{"compound": "LaZn3Si", "space_group": "I4mm", "method": "DFT (PBEsol)", "incompressibility [GPa]": 89}
{"compound": "Co2P5O16", "space_group": "P2/c", "method": "r2SCAN meta-GGA", "cell volume per atom [Å3/atom]": 13}
{"compound": "RbSb₂Se₄", "space_group": "P1̄", "method": "HSE06 hybrid DFT", "theoretical VBM–CBM gap [eV]": 1.6}
{"compound": "LiGeSbSe3", "space_group": "P3m1", "method": "r²SCAN+rVV10", "cell volume per atom [Å3/atom]": 23}
{"compound": "Lu3SeS2", "space_group": "P-3m1", "method": "r²SCAN+rVV10", "elongation of the crystal's equilibrium form": 1.01, "degree of flatness of the equilibrium particle shape": 1, "surface area fraction of the dominant form on the equilibrium crystal shape [%]": 93, "surface energy weighted by Wulff facet area fractions [J/m^2]": 0.784, "formation energy ΔE_f for a 5 nm crystallite [eV/atom]": -1.873}
{"compound": "HgIn₄As₄Se (0001)", "space_group": "R3m", "method": "r²SCAN+rVV10", "specific surface energy [J/m^2]": 0.7}
{"compound": "Zr₃NbC₂N₂ (011̄8)", "space_group": "R3̄m", "method": "r2SCAN meta-GGA", "work function φ [eV]": 3.0}
{"compound": "Lu₄SiS₃", "space_group": "I4/mmm", "method": "r²SCAN+rVV10", "cell volume per atom [Å3/atom]": 20}